[HSE06@PBE] PdPtSe2S2 (P-1): theoretical band gap = 1.02 eV
[DFT (PBE)] NbZrC2(11-20) (No. 166), thickness t = 4.9 Å: average nearest-neighbour interatomic distance = 2.196 angstrom, vertical distance between the film's topmost and bottommost nuclei = 3.189 angstrom, shortest interatomic distance = 2.161 angstrom
[DFT (PBEsol)] wurtzite InAs (P63mc): lattice parameter a = 4.295 angstrom, lattice parameter c = 7.058 angstrom [lab value: a = 4.274 Å (wurtzite)]
[DFT (PBEsol)] In7GaN8 (P3m1), neutral In vacancy (site 1 of 7), 48-atom cell, from the pure elements: ΔE_f = 6.40 eV
[DFT (PBE)] ordered Cd0.2Zn0.8S0.2Se0.8(100) (No. 44), thickness t = 6.1 Å: average nearest-neighbour interatomic distance = 2.410 angstrom, vertical distance between the film's topmost and bottommost nuclei = 4.392 angstrom, shortest interatomic distance = 2.280 angstrom
[PBE0@PBE] rhombohedral WS2, nanosheet, 2-layer-thick film (remark: doubtful): conduction band minimum below the vacuum level = 3.22 eV
[DFT (PBEsol)] GaAs, (10-10) slab, ca. 10 Å thick: E_vac − E_VBM = 4.95 eV
[BLYP+D3(BJ)] ordered Cd0.5Zn0.5S (No. 186), neutral Cd-on-Zn antisite defect (Cd_{Zn}), pure-element reservoirs, 32-atom supercell: ΔE_f = 0.30 eV
[PET-OMAD-S (machine-learned potential)] ordered PdSi0.25Ge0.75 (No. 146): ΔE_f = -0.43 eV/atom
[rev-vdW-DF2] rhombohedral graphite (C), nanosheet, 3-layer-thick film: average nearest-neighbour interatomic distance = 1.423 angstrom
[r2SCAN+D3(BJ)] ordered MoS0.25SeTe0.75 (No. 156), neutral S vacancy (V_{S}), 48-site supercell (remark: doubtful): cell spin magnetic moment = 0.234 μ_B, largest single-site spin moment (m_max) = 0.077 μ_B
[optB86b-vdW] CsCl-type RuTi, neutral Ru vacancy (V_{Ru}), 32-site supercell: electronic density of states near the Fermi level (within about 0.4 eV) = 0.394 states/eV per atom
[DFT (PBEsol)] Re2Hf(10-10) (No. 194), thickness t = 4.5 Å: electronic density of states near the Fermi level (within about 0.2 eV) = 1.506 states/eV per atom
[DFT (PBEsol)] ordered Sn0.5Ge0.5Te(110) (No. 123), thickness t = 6.1 Å: average nearest-neighbour interatomic distance = 2.779 angstrom, vertical distance between the film's topmost and bottommost nuclei = 3.229 angstrom, shortest interatomic distance = 2.677 angstrom
[PBE+D3(BJ)] BiSb3Se2Te4 (No. 8), nanosheet, 3-layer-thick film: cleavage energy = 0.43 J/m^2
[DFT-LDA] ordered In0.75Ga0.25N (No. 111), biaxially strained by +0.75% in the (001) plane: theoretical energy gap between occupied and unoccupied states = 0.000 eV
[DFT (PBE)] TaNbC2 (P-6m2), (11-20) surface, 3.7 Å film (remark: doubtful: it includes the strain energy of another functional's geometry): surface energy γ = 2.18 J/m^2
[DFT (PBE)] ordered Hf0.5Zr0.5O2(010) (No. 59), thickness t = 7.2 Å: conduction band minimum below the vacuum level = 2.44 eV
[rVV10] BAs (Fmm2): lattice parameter a = 3.414 angstrom, b = 7.737 angstrom, lattice parameter c = 5.897 angstrom, mass density = 3.656 g/cm^3, average nearest-neighbour interatomic distance = 1.967 angstrom, average interlayer distance d = 3.868 angstrom [lab value: BAs (F-43m): density = 5.22 g/cm³]
[MACE-MPA-0 (machine-learned potential)] ordered Hf0.5Ti0.5Si2 (No. 38): B_0 = 150 GPa
[DFT (PBE)] CrCoSi2(100) (No. 4), thickness t = 13.7 Å: electronic density of states near the Fermi level (within about 0.2 eV) = 0.787 states/eV per atom, spin polarization ratio near the Fermi energy = 5.63 %, largest single-site spin moment (m_max) = 1.419 μ_B
[DFT (PBE)] Li2IrGa (F-43m), (110) surface, 8.4 Å film: electronic density of states near the Fermi level (within about 0.2 eV) = 0.438 states/eV per atom
[PBE0@PBE] CsI3 (Pnma), (010) surface, 13.6 Å film: conduction band minimum below the vacuum level = 3.31 eV
[PET-MAD-S 1.6 (machine-learned potential)] Ga3AsSb2(100) (No. 44), thickness t = 8.6 Å: surface energy γ = 0.58 J/m^2